Calculated properties

Calculations on gaseous ZnEt(SiMe3)⁻ (doublet, anion of: ethyl(trimethylsilyl)zinc) with ωB97X-D3(BJ) (remark: the ion is at best metastable) yield a stockholder (Hirshfeld) charge on Zn of -0.06 e, an ethyl group Hirshfeld charge q(Et) of -0.44 e, a Hirshfeld charge on the trimethylsilyl ligand of -0.50 e, a Hirshfeld spin on Zn of 0.64, a Hirshfeld ρ_spin(C₂H₅) of 0.11 and a Hirshfeld spin population on the trimethylsilyl ligand of 0.25.

With ωB97M-V//ωB97X-D3(BJ), we obtain for the gas-phase ion-pair dissociation e⁻ + HCN → CH⁻ + N⁺ + e⁻ (parent molecule: hydrogen cyanide) (remark: not checked against measurements) a thermodynamic energy threshold E_thr at 0 K of 22.94 eV.